Computed values

At the r2SCAN shifted to the HSE06 gap level, LiBi(BO3)2 in R-3 shows a refractive index at 589 nm (E ⊥ c) of 2.15 and a refractive index at 589 nm for light polarized along c of 1.90.
According to r2SCAN+rVV10 shifted to the HSE06 gap, N2S4O2 in P-1 has a real part of the refractive index at 589 nm with the electric field 9° off the a axis of 1.80, a refractive index n for 589 nm light polarised at 49° to the c axis of 1.94 and a n (λ = 589 nm, E at 31° to b) of 2.77.
According to r2SCAN shifted to the HSE06 gap, K2MgH2F2 in I4/mmm has a refractive index at 589 nm (E ⊥ c) of 1.57 and a refractive index at 589 nm for light polarized along c of 1.52.
According to r2SCAN shifted to the HSE06 gap, BaCmSi4N7 in P63mc has a refractive index at 589 nm (E ⊥ c) of 2.23 and a refractive index at 589 nm for light polarized along c of 2.24.
At the r2SCAN+rVV10 shifted to the HSE06 gap level, Pd2SnO6 in C2/m shows a refractive index n for 589 nm light polarised at 41° to the c axis of 2.34, a real part of the refractive index at 589 nm with the electric field 44° off the a axis of 2.90 and an index of refraction along b at a wavelength of 589 nm of 3.00.
According to r2SCAN+U+rVV10 shifted to the HSE06 gap, Co(OH)F in R3m has a refractive index at 589 nm (E ⊥ c) of 1.62 and a refractive index at 589 nm for light polarized along c of 1.59.
At the r2SCAN+rVV10 shifted to the HSE06 gap level, CsMnCmSe3 in Cmcm shows a refractive index at 589 nm for light polarized along a of 2.50, an index of refraction along b at a wavelength of 589 nm of 2.28 and a refractive index at 589 nm for light polarized along c of 2.55.
According to r2SCAN shifted to the HSE06 gap, Y3BO6 in Cmc21 has a refractive index at 589 nm for light polarized along a of 1.92, an index of refraction along b at a wavelength of 589 nm of 1.89 and a refractive index at 589 nm for light polarized along c of 1.91.